Simulation summary

At the RPBE on r2SCAN geometries level, Si on Ta's site in amorphous TaB2 (mean over sites) (remark: not checked against measurements; a learned potential made the glass) shows a substitution energy (against bulk Si and bulk Ta) of 2.89 eV. At the RPBE on rescaled rev-vdW-DF2 geometries level, Ir replacing one Si atom in the outermost atomic layer of the Si-terminated (112) surface of tetragonal MoSi₂ (Ir relaxes off the site) (remark: the same calculation in rev-vdW-DF2 missed its lab check on pure metals; a whole plane shifted sideways, so it may depend on the slab's size) shows a substitution energy (Ir taken from solid Ir, Si returned to solid Si) of 0.99 eV and a segregation energy (from the like site 4.4 Å deep, negative if this site is favored) of -1.57 eV. According to rev-vdW-DF2, a single Zr_Al defect 1.1 Å beneath the Al-terminated Al₃Ti(110) surface (remark: this method missed its lab check on pure metals) has a substitution energy (Zr taken from solid Zr, Al returned to solid Al) of 0.44 eV and a segregation energy (from the like site 4.0 Å deep, negative if this site is favored) of 0.02 eV. At the rev-vdW-DF2 level, a single iridium solute atom on a substitutional site 4.2 Å below the (0001) surface of ruthenium (remark: this method missed its lab check on pure metals) shows a substitution energy (Ir taken from solid Ir, Ru returned to solid Ru) of -0.24 eV. At the rev-vdW-DF2 level, Si-terminated C49-TiSi₂(021) with one Ti atom 4.5 Å below the surface replaced by H (axes a < c < b, H sits at the side of the vacancy, whose formation is included) (remark: this method missed its lab check on pure metals; the real surface would probably be partly covered by its own adatoms) shows a substitution energy (H taken from gaseous ½ H2, Ti returned to solid Ti) of 3.69 eV. According to rev-vdW-DF2, the N-terminated (101̄1) surface of epsilon-phase TaN containing one Zn-on-Ta point defect at a depth of 0.6 Å (remark: this method missed its lab check on pure metals) has a substitution energy (Zn taken from solid Zn, Ta returned to solid Ta) of 1.73 eV and a segregation energy (from the like site 3.7 Å deep, negative if this site is favored) of -2.24 eV. According to RPBE on r2SCAN geometries, an W atom occupying an Ti site in amorphous TiB₂ (mean over sites) (remark: not checked against measurements; a learned potential made the glass) has a substitution energy (against bulk W and bulk Ti) of 1.19 eV. According to RPBE on r2SCAN geometries, P on Zr's site in amorphous Zr41Si11N48 (mean over sites) (remark: not checked against measurements; a learned potential made the glass) has a substitution energy (against bulk P and bulk Zr) of 3.39 eV. According to rev-vdW-DF2, a single hydrogen solute atom on a substitutional site 2.1 Å below the (110) surface of molybdenum (H sits at the side of the vacancy, whose formation is included) (remark: this method missed its lab check on pure metals; metastable, as the impurity lies lower away from the site) has a substitution energy (H taken from gaseous ½ H2, Mo returned to solid Mo) of 2.51 eV and a segregation energy (from the like site 4.4 Å deep, negative if this site is favored) of -0.01 eV. At the RPBE on rescaled rev-vdW-DF2 geometries level, a single niobium solute atom on a substitutional site 3.8 Å below the (100) surface of iridium (remark: the same calculation in rev-vdW-DF2 missed its lab check on pure metals; the real surface reconstructs, unlike this one) shows a substitution energy (Nb taken from solid Nb, Ir returned to solid Ir) of -1.72 eV. At the BEEF-vdW on rescaled rev-vdW-DF2 geometries level, Sc in place of one Si atom 3.3 Å below the Ni/Si-terminated NiSi(010) surface (axes b < a < c) (remark: the same calculation in rev-vdW-DF2 missed its lab check on pure metals) shows a substitution energy (Sc taken from solid Sc, Si returned to solid Si) of -0.06 eV and a segregation energy (from the like site 5.0 Å deep, negative if this site is favored) of -0.34 eV. At the BEEF-vdW on rescaled rev-vdW-DF2 geometries level, substitutional W at a top-layer Al site of the Al-terminated NiAl(100) surface (remark: the same calculation in rev-vdW-DF2 missed its lab check on pure metals; the clean slab may be magnetic) shows a substitution energy (W taken from solid W, Al returned to solid Al) of 2.65 eV. At the rev-vdW-DF2 level, H in place of one Ni atom in the top plane of the ferromagnetic Ni(100) surface (H sits at the side of the vacancy, whose formation is included) (remark: this method missed its lab check on pure metals) shows a substitution energy (H taken from gaseous ½ H2, Ni returned to ferromagnetic solid Ni) of 0.13 eV and a segregation energy (from the like site 5.2 Å deep, negative if this site is favored) of -1.21 eV. At the rev-vdW-DF2 level, substitutional Sc at the Al site 2.7 Å below the Al-terminated γ-TiAl(110) surface (indices of the four-atom cell) (remark: this method missed its lab check on pure metals) shows a substitution energy (Sc taken from solid Sc, Al returned to solid Al) of 1.47 eV and a segregation energy (from the like site 5.5 Å deep, negative if this site is favored) of -0.05 eV. At the r2SCAN+rVV10 on rescaled rev-vdW-DF2 geometries level, Sb in place of one Ru atom 2.1 Å below the Al/Ru-terminated RuAl(110) surface (remark: the same calculation in rev-vdW-DF2 missed its lab check on pure metals; the slab may have a lower magnetic state) shows a substitution energy (Sb taken from gaseous SbH3 minus 3/2 H2, Ru returned to solid Ru) of -0.26 eV and a segregation energy (from the like site 4.2 Å deep, negative if this site is favored) of -0.54 eV. According to RPBE on r2SCAN geometries, an Pd atom occupying an Ti site in amorphous Ti₃₅Al₁₅N₅₀ (mean over sites) (remark: not checked against measurements; a learned potential made the glass) has a substitution energy (against bulk Pd and bulk Ti) of 2.64 eV. At the rev-vdW-DF2 level, the Ru_Si defect 5.0 Å beneath the Si/Ti-terminated (210) surface of TiSi (axes b < c < a) (remark: this method missed its lab check on pure metals) shows a substitution energy (Ru taken from solid Ru, Si returned to solid Si) of 1.52 eV. According to r2SCAN+rVV10 on rescaled rev-vdW-DF2 geometries, Si/Ti-terminated Ti₅Si₃(0001) with one Ti atom 0.2 Å below the surface replaced by S (S relaxes off the site) (remark: the same calculation in rev-vdW-DF2 missed its lab check on pure metals; the slab may have a lower magnetic state) has a substitution energy (S taken from gaseous H2S minus H2, Ti returned to solid Ti) of -1.02 eV and a segregation energy (from the like site 5.1 Å deep, negative if this site is favored) of -1.44 eV. According to RPBE on r2SCAN geometries, an La atom occupying an Ta site in amorphous Cu₅₀Ta₅₀ (mean over sites) (remark: not checked against measurements; a learned potential made the glass; only 2 sites gave a value) has a substitution energy (against bulk La and bulk Ta) of 1.68 eV. At the r2SCAN+rVV10 on rescaled rev-vdW-DF2 geometries level, a single iridium solute atom on a substitutional site 3.9 Å below the (100) surface of palladium (remark: the same calculation in rev-vdW-DF2 missed its lab check on pure metals) shows a substitution energy (Ir taken from solid Ir, Pd returned to solid Pd) of 0.35 eV. At the RPBE on r2SCAN geometries level, an Ge atom occupying an Ta site in amorphous Cu₅₀Ta₅₀ (mean over sites) (remark: not checked against measurements; a learned potential made the glass; only 2 sites gave a value) shows a substitution energy (against bulk Ge and bulk Ta) of -0.23 eV.